Computed values

1. monoclinic BiCa₂HfO₆ (No. 12): SevenNet-0 (machine-learned potential) Voigt–Reuss–Hill shear modulus 60.01 GPa, isotropic Young's modulus in the Voigt–Reuss–Hill (VRH) scheme 156.1 GPa, polycrystalline Poisson's ratio ν (Hill average) 0.300, speed of sound (longitudinal, polycrystalline) 5.653 km/s, transverse wave speed cT in a polycrystalline solid 3.019 km/s, Debye temperature from elastic constants 414.5 K
2. orthorhombic AgSbTe (No. 62): SG4 DOS near EF (about ±0.4 eV) 0.162 states/eV per atom
3. CH4N2Se (P-421m): rMGGAC (remark: doubtful) mh* (harmonic average over directions) 2.406 mₑ
4. Hg2ZnTe3 (P-3m1): HSE (remark: doubtful) DOS near EF (about ±0.2 eV) 0.458 states/eV per atom
5. Pd2AgCu3 (P4/mmm): MACE-MPA-0 (machine-learned potential) lowest q = 0 optical phonon frequency ν_opt (minus sign if imaginary) 96.43 cm^-1
6. As2O3 (R3m): HSE06+D3 lattice parameter a 5.298 Å, ρ_calc 3.558 g cm⁻³, average distance from each atom to its closest neighbor 1.795 Å, shortest bond length from As to its first coordination sphere 1.795 Å, distance from arsenic to the furthest atom in its first coordination sphere 1.795 Å [measured: As2O3 (arsenolite, Fd-3m): density 3.89 g/cm³ (molecular As4O6 form)]
7. Fe2O3 (Ia-3): GGA-PBEsol (remark: doubtful) magnetic moment 0.8 μB/atom [measured: Fe2O3 (γ, Fd-3m): saturation moment per atom 0.49 μB (approximate)]
8. tetragonal Ba₉Ge₄O (No. 87), +1% uniaxial strain along [001]: HSE lattice parameter a 13.47 Å, cell length c 5.638 Å, ρ_calc 5.010 g cm⁻³, average distance from each atom to its closest neighbor 3.065 Å, shortest bond length from O to its first coordination sphere 2.711 Å, distance from oxygen to the furthest atom in its first coordination sphere 2.819 Å
9. Sr2HgPBi (P21/m): r²SCAN ρ_calc 6.196 g cm⁻³, average distance from each atom to its closest neighbor 2.762 Å, lattice parameter a 7.970 Å, b lattice parameter 4.590 Å, cell length c 9.419 Å, cell angle beta (conventional cell) 106.7 degrees
10. cubic Ba₂MgO₆Se (No. 225), +2.4% biaxial strain in the (001) plane: OFR2 theoretical bandgap energy 0.7 eV
11. rhombohedral In₃LuO₈Sr₂ (No. 166): HSE ρ_calc 6.368 g cm⁻³, average distance from each atom to its closest neighbor 2.232 Å, lattice parameter a 6.711 Å, cell length c 16.50 Å, average distance from the Lu site to its 6 nearest neighbors 2.243 Å
12. monoclinic O₇Sn₂Ta₂ (No. 12), +1% biaxial strain in the (001) plane: r²SCAN mh* (harmonic average over directions) 0.910 mₑ, strain energy Es 1.143 meV atom⁻¹, average in-plane stress (σxx + σyy)/2 (tensile > 0) 1.463 GPa
13. Al6Se5S (P3m1), at 0.5 GPa: rev-vdW-DF2 mh* (harmonic average over directions) 0.403 mₑ
14. monoclinic C₄Cl₆Ge₂O₄Ru (No. 14), at 4 GPa: HSEsol theoretical bandgap energy 4.2 eV
15. tetragonal SSe₄Sn₅ (No. 87): PET-OMat-S (machine-learned potential) elastic modulus C44 11.49 GPa, polycrystalline Poisson's ratio ν (Hill average) 0.300, speed of sound (longitudinal, polycrystalline) 3.701 km/s, transverse wave speed cT in a polycrystalline solid 1.977 km/s, Debye temperature from elastic constants 218.6 K
16. tetragonal Ca₄O₁₀Ti₃ (No. 139), at 10 GPa: MACE-MPA-0 (machine-learned potential) atomic volume 12 Å^3/atom